Calculated properties

Formula & Case & Functional & Remark & ⁶⁷Zn quadrupolar coupling constant C_Q [MHz] \\
\hline
amorphous InGaZnO$_4$ generated with a cooling rate of 270 K/ps & Zn atom (bonded to 4 O; 3.94 Å from the defect) at an O vacancy (charge 0; the missing O was bonded to 2 Ga and 1 Zn; nearest metals Zn at 1.6 Å, Ga at 1.8 Å, Ga at 1.8 Å, Zn at 3.2 Å and In at 3.4 Å) & LAK on r2SCAN geometries & such values missed their lab check; a learned potential made the glass & -19.0 \\